Q: What does LAK on r2SCAN geometries give for an In atom (bonded to 5 O at 2.07 to 2.34 Å) in amorphous InGaZnO4 (cooled at 270 K/ps) (defect-free, quenched sample 8) (remark: such values missed their lab check, which had only other elements; a learned potential made the glass)?
A: The C_Q (e²qQ/h) of ¹¹⁵In is 209 MHz.